DFT-r2SCAN predicts that Cu<sub>5</sub>In<sub>2</sub>Al<sub>3</sub>O<sub>10</sub> (C2/m, No. 12) has a volume of 11.3 Å3/atom.

DFT-HSE06 predicts that NaSrCaHf<sub>2</sub>TaO<sub>9</sub> (Pnma, No. 62) has a ΔE<sub>f</sub> of -3.21 eV atom⁻¹.